Computed values

* melilite-type Y2Be2SiO7: DFT-r2SCAN calculated band gap 5.91 eV